Simulation summary

Compound; Space group; Case; Method; Remark; Surface energy [J/m2]
Ga4Zn2Ag5; C2/m; (110) surface, 9.0 Å film; DFT (LDA); doubtful: it includes the strain energy of another functional's geometry; 1.0
AlMn2O6; P-31m; (10-10) surface, 4.1 Å film; DFT-HSE06; doubtful: it includes the strain energy of another functional's geometry; 2.2
InSbTe4; C2/m; (100) surface, 11.1 Å film; mBEEF; doubtful: it includes the strain energy of another functional's geometry; 0.1
CuPt2; R-3m; (0001) surface, 13.2 Å film; DFT-r2SCAN; -; 1.0
IrSb2; P2_1/c; (001) surface, 6.1 Å film; CHGNet 0.3.0 (machine-learned potential); -; 0.3
CaNi4Sb2; I4/mcm; (100) surface, 7.6 Å film; DFT-HSE06; doubtful: it includes the strain energy of another functional's geometry; 1.3
Ni2RuW; I-4m2; (100) surface, 3.7 Å film; r²SCAN+rVV10; -; 3.3
TaFeSr2O6; P2_1/c; (010) surface, 5.6 Å film; DFT-HSE06; not the ground state; 1.0
TaZrHf2Si2; Fmm2; (110) surface, 8.9 Å film; DFT-HSE06; doubtful: it includes the strain energy of another functional's geometry; 2.5
TaCuGe; Pnma; (001) surface, 3.7 Å film; PET-OMAD-S (machine-learned potential); -; 1.9
AlGaAsSb; Pmc2_1; (010) surface, 14.4 Å film; BEEF-vdW; doubtful: it includes the strain energy of another functional's geometry; 0.4
InAgRbCl6; C2; (100) surface, 3.5 Å film; DFT-r2SCAN; -; 0.2
NbK3O2S2; Fmm2; (110) surface, 6.9 Å film; DFT-r2SCAN; -; 0.3
BiCaKI6; P312; (11-20) surface, 7.9 Å film; PET-OMAD-S (machine-learned potential); -; 0.2
HfSc2P2; P4/mbm; (100) surface, 13.8 Å film; optB88-vdW; doubtful: it includes the strain energy of another functional's geometry; 2.1
Ti2NbCN2; I4/mmm; (110) surface, 8.6 Å film; DFT (LDA); doubtful: it includes the strain energy of another functional's geometry; 1.8
ZrPdGe; Pnma; (001) surface, 3.8 Å film; DFT-r2SCAN; -; 2.0
Hg3SeTe2; I-4m2; (100) surface, 9.1 Å film; DFT-PBEsol; -; 0.2
RuNiLaGe2; I-4m2; (100) surface, 10.2 Å film; SOGGA; doubtful: it includes the strain energy of another functional's geometry; 1.7
Cd5S2SeTe2; Cm; (010) surface, 8.7 Å film; DFT-r2SCAN; -; 0.3
Au3YCa2; Cmmm; (010) surface, 15.2 Å film; DFT-r2SCAN; -; 0.7
WNbTa2C3; R3m; (11-20) surface, 4.6 Å film; vdW-DF-cx; doubtful: it includes the strain energy of another functional's geometry; 3.6
Au2Nb; P6/mmm; (10-10) surface, 16.0 Å film; DFT-PBEsol; -; 2.2
Zr2Hf3N4; C2/m; (110) surface, 12.1 Å film; vdW-DF-C09; doubtful: it includes the strain energy of another functional's geometry; 3.1